According to HSE06 hybrid DFT, monoclinic HfTa₄ (space group C2/m, monoclinic) (remark: without LO-TO splitting) has a highest Γ-point phonon frequency of 146 1/cm. At the Stillinger-Weber (force field) level, trigonal Zn₂Hg₂SeTe₃ (space group P3m1, trigonal) ((101̄0) biaxial strain, ε∥ = -2.4%, ε⊥ = 0) (remark: without LO-TO splitting) shows a highest Γ-point phonon frequency of 285 1/cm.